## SrAg2SiS4 (I222)
evGW0 from r²SCAN results
lowest direct quasiparticle bandgap at the evGW₀ level: 2.64 eV

## Ce2ThO6 (Immm)
DFT (r2SCAN) results
density: 8.12 g cm⁻³
formation energy ΔEcp relative to the most competing phases: 7 meV/atom
atomization energy per atom: 7.31 eV/atom

## CoBe3 (I4/mmm)
DFT (r2SCAN) results
area fraction of {001} facets in the Wulff shape: 11.3 %

## ThRu3Si2 (P6/mmm)
DFT-PBEsol results
compression modulus: 212 GPa

## InAsO3 (Pnma)
DFT (r2SCAN) results
density: 6.30 g cm⁻³
formation energy ΔEcp relative to the most competing phases: 43 meV/atom
atomization energy per atom: 4.27 eV/atom

## Zr3Zn2O (P4132), (111) surface
DFT (r2SCAN) results
specific surface energy: 1.7 J/m^2

## MoPd7 (I4/mmm)
DFT (r2SCAN) results
volume: 15 Å³/atom

## BiZrO4 (P-1)
DFT (r2SCAN) results
density: 7.60 g cm⁻³
formation energy ΔEcp relative to the most competing phases: 44 meV/atom
atomization energy per atom: 5.60 eV/atom

## La2B4O9 (10-1) surface (P-1)
DFT (r2SCAN) results
remark: about 1.4 eV less on a face of like energy
CBM depth below vacuum (semi-local functional): 1.87 eV
ionization potential (semilocal DFT): 7.17 eV

## Pr2ZnAl (P4/mmm)
DFT (r2SCAN) results
density: 5.96 g cm⁻³
formation energy ΔEcp relative to the most competing phases: 36 meV/atom
DOS at the Fermi level: 0.93 per eV per atom

## Ti3O3N2 (Cmcm)
r²SCAN+rVV10 results
magnetization M: 0.0 μB per atom

## La3AgSiS7 (10-10) surface (P63)
DFT (r2SCAN) results
specific surface energy: 0.6 J/m^2